{"formula": "amorphous HfO2 with 6.7 F per nm²", "case": "ligand transfer F* + SnCl4 → Cl* + SnFCl3, which hands Cl to a top Hf atom (originally bonded to 5 F and 1 O), 1.19 nm² cell", "xc": "rev-vdW-DF2//r2SCAN+rVV10", "remark": "r2SCAN+rVV10 missed its lab check on barriers; a higher saddle may lie on the way; a lower path may exist; one patch of a glass that a learned potential made; the barrier may be largely the molecule's release from another site; the surface is metastable, as it has a lower form", "activation barrier (from the adsorbed state) [eV]": 0.82, "transition-state energy (relative to the separated reactants) [eV]": -0.06, "reverse barrier (from the adsorbed products) [eV]": 0.20, "overall barrier (largest rise from any state to a later one, desorption included) [eV]": 1.47}
{"formula": "OH-terminated α-Al2O3(0001) with a bridging-OH coverage of 15.3 per nm²", "case": "reaction O-AlMe(OiPr)* + H2O → O-Al(OH)(OiPr)* + CH4 (co-reactant's ligand exchange; following O-H* + AlMe2(OiPr) → O-AlMe(OiPr)* + CH4; the grafted Al is bonded to one O and one OH of the surface), 1.37 nm² cell", "xc": "RPBE//r2SCAN+rVV10", "remark": "r2SCAN+rVV10 missed its lab check on barriers", "activation barrier (from the adsorbed state) [eV]": 0.80, "transition-state energy (relative to the separated reactants) [eV]": 0.57, "reverse barrier (from the adsorbed products) [eV]": 1.94}
{"formula": "bare TiN(100)", "case": "reaction Mo(NMe2)4 → C8H23MoN4* + H* (by C-H scission, on the surface's metal atoms; Mo(NMe2)4 = tetrakis(dimethylamido)molybdenum) at a full inhibitor layer of aniline (bound by aniline → C6H6N* + ½ H2; 4.5 per nm²), 1.78 nm² cell", "xc": "optB88-vdW//r2SCAN+rVV10", "remark": "not checked against measurements; from a constrained structure, not a true saddle; its electronic state is in doubt; the inhibitors move aside, over an unknown barrier", "activation barrier (from the adsorbed state) [eV]": 4.36}
{"formula": "bare m-ZrO2(-111)", "case": "etch step CF3I(g) → CF3 (on 1 O and 1 Zr) + I (on 2 Zr) (CF3I breaking its C-I bond), 1.33 nm² cell", "xc": "r2SCAN+rVV10", "remark": "not checked against measurements", "activation barrier (from the adsorbed state) [eV]": 1.84, "transition-state energy (relative to the separated reactants) [eV]": 1.14, "reverse barrier [eV]": 4.11, "overall barrier (largest rise from any state to a later one) [eV]": 1.84}
{"formula": "clean Ge(001)-2×1 at an in-plane strain of +1.5%", "case": "reaction SiH3CH3(g) → SiH2CH3* + H* (dissociative adsorption) at the two atoms of one dimer (bare Ge and bare Ge), 2.64 nm² cell", "xc": "rev-vdW-DF2//r2SCAN+rVV10", "remark": "r2SCAN+rVV10 missed its lab check on barriers", "activation barrier (from the adsorbed state) [eV]": 0.67, "transition-state energy (relative to the separated reactants) [eV]": 0.27, "reverse barrier [eV]": 1.51, "overall barrier (largest rise from any state to a later one) [eV]": 0.67}
{"formula": "(101)-oriented α-cristobalite SiO2 with 4.9 single surface silanol groups per square nanometer", "case": "etch step (*O)3Hf(OH) + HF(g) + H2O(g) → (*O)3HfF + H2O(g) + H2O(g) (HF replacing OH, with H2O as the proton's relay; Hf in place of the reacting Si atom), 1.63 nm² cell", "xc": "HSE06-D3(BJ)//r2SCAN+rVV10 with a ωB97M-V cluster correction", "remark": "r2SCAN+rVV10 missed its lab check on barriers; a barrierless path may exist; the saddle may be that of another motion", "activation barrier (from an intermediate) [eV]": 0.67, "transition-state energy (relative to the separated reactants) [eV]": -1.49, "reverse barrier (from an intermediate) [eV]": 0.79, "overall barrier (largest rise from any state to a later one, desorption included) [eV]": 1.68}
{"formula": "amorphous-phase Hf2Si2O5N2", "case": "reaction Si-N + NH3 → Si-NH2 + H-N of one molecule with one Si-N bond, at one 1.7 Å bond picked as typical, with the attacked Si bonded to 2 O and 2 N, and the leaving N to 3 Si at angles of 122° and 123° to the bond", "xc": "r2SCAN on r2SCAN+rVV10 geometries", "remark": "barely checked against measurements; a learned potential made the glass; other bonds change too; probably about 0.2 eV too low, to judge by coupled cluster on molecules; the search is unsure in glasses with a metal; includes the molecule's move from another atom, where it may react more easily; the attacked bond doesn't fully break; a higher saddle may lie on the way", "activation barrier (from the molecule's lowest state beside the bond) [eV]": 3.65}
{"formula": "H-covered Si(001)-2×1", "case": "reaction SnH4(g) + H* → SnH3* + H2(g) (exchange with a surface group; the two bonds swap partners) at a surface Ge atom next to Si, 2.36 nm² cell", "xc": "ωB97M-V//r2SCAN+rVV10", "remark": "not checked against measurements", "activation barrier (from the adsorbed state) [eV]": 2.20, "transition-state energy (relative to the separated reactants) [eV]": 1.89, "reverse barrier (from the adsorbed products) [eV]": 2.59, "overall barrier (largest rise from any state to a later one, desorption included) [eV]": 2.20}
{"formula": "amorphous Si2N2O with 1.7 NH2, 3.4 OH and 3.4 NH per nm²", "case": "reaction Ge2H6 → Ge2H5* + H* (with the H going to the surface's N or O, opening one of the surface's Si-N bonds), 1.18 nm² cell", "xc": "HSE06-D3(BJ)//r2SCAN+rVV10", "remark": "r2SCAN+rVV10 missed its lab check on barriers; an unconfirmed saddle; its edge-sharing tetrahedra may be unusually reactive; one patch of a glass that a learned potential made; the saddle may be that of another motion; the slab has a lower form", "activation barrier (from the adsorbed state) [eV]": 1.62, "transition-state energy (relative to the separated reactants) [eV]": 1.02}
{"formula": "H-terminated Si(001)-(2×1) under −3.0% in-plane strain", "case": "reaction SiCl2(g) + H* → SiHCl2* (insertion in a surface bond) at a surface Si atom, 2.22 nm² cell", "xc": "rev-vdW-DF2//r2SCAN+rVV10", "remark": "not checked against measurements", "activation barrier (from the adsorbed state) [eV]": 0.58, "transition-state energy (relative to the separated reactants) [eV]": 0.12, "reverse barrier [eV]": 1.82, "overall barrier (largest rise from any state to a later one) [eV]": 0.58}
{"formula": "a-Si:H supercell of composition H12Si108 (hydrogen atomic fraction 10%)", "case": "reaction Si-H + H2 → Si-H + H2 of one molecule with one Si-H bond, at one 1.49 Å bond picked for a low transition state, with the attacked Si bonded to 2 H and 2 Si, and the leaving H to 1 Si", "xc": "r2SCAN on r2SCAN+rVV10 geometries", "remark": "barely checked against measurements; a learned potential made the glass; other bonds change too; probably about 0.2 eV too low, to judge by coupled cluster on molecules; the highest of 2 saddles; a higher saddle may lie on the way", "activation barrier (from the molecule's lowest state beside the bond) [eV]": 2.04}
{"formula": "clean TiO2(110) (rutile)", "case": "ligand transfer O* + SO2Cl2 → O-SO2Cl* + Cl*, which hands Cl to a top Ti atom (originally bonded to 5 O), 1.15 nm² cell", "xc": "HSE06-D3(BJ)//r2SCAN+rVV10", "remark": "not checked against measurements; a higher saddle may lie on the way; sensitive to the slab's thickness; the barrier may be largely the molecule's release from another site", "activation barrier (from the adsorbed state) [eV]": 1.92, "transition-state energy (relative to the separated reactants) [eV]": 0.84, "reverse barrier [eV]": 3.42, "overall barrier (largest rise from any state to a later one) [eV]": 1.92}
{"formula": "Cl-terminated Si(001)-(2×1) under +1.5% in-plane strain", "case": "reaction C (second layer) + Si (top layer) → C (top layer) + Si (second layer) (direct exchange between the top two layers; the two bonded atoms swap places directly, with no adatom or vacancy to help), 2.44 nm² cell", "xc": "r2SCAN+rVV10", "remark": "not checked against measurements", "activation barrier [eV]": 2.74, "reverse barrier (from an intermediate) [eV]": 1.57}
{"formula": "bare InN(0001)-2×2 surface with In adatoms", "case": "reaction H2(g) → H* + H* (dissociative adsorption; H goes to the In adatom and H to the In rest atom) at an adatom and the nearest rest atom (bare In and bare In), 1.30 nm² cell", "xc": "r2SCAN+rVV10", "remark": "this method missed its lab check on barriers; the path was followed in a higher electronic state", "activation barrier (from the adsorbed state) [eV]": 0.58, "transition-state energy (relative to the separated reactants) [eV]": 0.45, "reverse barrier [eV]": 1.17, "overall barrier (largest rise from any state to a later one) [eV]": 0.58}
{"formula": "amorphous WO3 with 4.1 OH per nm² (a model of tungsten's native oxide)", "case": "reaction Ru(EtCp)2 → Ru(EtCp)* + EtCp* (Ru(EtCp)2 = bis(ethylcyclopentadienyl)ruthenium), 1.46 nm² cell", "xc": "optB88-vdW//r2SCAN+rVV10", "remark": "r2SCAN+rVV10 missed its lab check on barriers; a higher saddle may lie on the way; one patch of a glass that a learned potential made; the saddle covers only part of the step", "activation barrier (from the adsorbed state) [eV]": 2.56, "transition-state energy (relative to the separated reactants) [eV]": 1.22}
{"formula": "clean (111) surface of platinum", "case": "etch step CH3Cl(g) → CH3 (on 1 Pt) + Cl (on 3 Pt) (CH3Cl breaking its C-Cl bond), 1.07 nm² cell", "xc": "rev-vdW-DF2//r2SCAN+rVV10", "remark": "not checked against measurements; its electronic state is in doubt", "activation barrier (from the adsorbed state) [eV]": 1.24, "transition-state energy (relative to the separated reactants) [eV]": 0.76, "reverse barrier [eV]": 1.92, "overall barrier (largest rise from any state to a later one) [eV]": 1.24}